Simulation summary

Hf2ScMn3Ge3 (Amm2)
functional: GGA-PBEsol
electronic density of states near the Fermi level (within about 0.4 eV): 0.760 states/eV per atom
spin polarization near the Fermi level: -21.36 %
G<sub>VRH</sub>: 78.61 GPa
E<sub>VRH</sub>: 191.8 GPa
ω<sub>max</sub>(Γ) of the simulation cell: 300.7 cm^-1
largest local magnetic moment (spin contribution): 2.318 μ_B

Ge4 Si1 Sn3 (Amm2)
functional: LAK
electronic density of states near the Fermi level (within about 0.2 eV): 0.029 states/eV per atom

Ge2 Pb1 Se1 Te2 (P3m1)
functional: LDA
min. optical phonon freq. at Γ (imag. as negative): 50.89 cm^-1

PdPtNiSi3 (R3m)
functional: PET-OMat-S (machine-learned potential)
G<sub>VRH</sub>: 28.06 GPa
E<sub>VRH</sub>: 78.73 GPa
C<sub>11</sub>: 166.7 GPa
C<sub>12</sub>: 130.0 GPa
C<sub>13</sub>: 104.4 GPa
C<sub>33</sub>: 204.4 GPa

Co1 Ge1 Rh2 Y2 (C2/m)
functional: WC
remark: doubtful: it includes the strain energy of another functional's geometry
excess enthalpy over a mechanical mixture of R-3m Y<sub>2</sub>Rh<sub>3</sub>Ge and R-3m Y<sub>2</sub>Co<sub>3</sub>Ge: -0.875 meV/atom

BaSn2Te3 (P-3m1)
functional: HSE06
calculated direct gap E<sub>g</sub>,dir: 1.162 eV

Mg2Hg2RhNi (C2)
functional: HSE06
electronic density of states near the Fermi level (within about 0.4 eV): 0.302 states/eV per atom
ω<sub>max</sub>(Γ) of the simulation cell: 307.0 cm^-1
excess enthalpy over a mechanical mixture of I422 Mg<sub>4</sub>RhNi and I422 Hg<sub>4</sub>RhNi: -68.12 meV/atom

Sr2Zn3NiSi4N2 (C222)
functional: rVV10
electronic density of states near the Fermi level (within about 0.4 eV): 0.252 states/eV per atom

Ni1 P1 Ti1 (P6<sub>3</sub>/mmc)
functional: GGA-PBEsol
formation energy from the elements: -1.00 eV/atom

orthorhombic GdScO<sub>3</sub>, -2% [001] uniaxial strain
functional: GGA-PBEsol
distance from gadolinium to the furthest atom in its first coordination sphere: 2.854 Å
average lateral strain: 0.639 %

1T-VSe2 (P-3m1), +4.5% shear strain between [1-100] and [11-20]
functional: r²SCAN+D3(BJ)
avg. NN distance r<sub>NN</sub>: 2.464 Å
shortest V–neighbor distance in the first coordination shell: 2.464 Å
distance from vanadium to the furthest atom in its first coordination sphere: 2.515 Å

Cd1 Mg1 S1 Se1 (P3m1)
functional: GGA-PBEsol
remark: without LO-TO splitting
highest phonon wavenumber at q = 0 (without LO–TO splitting): 311 cm^-1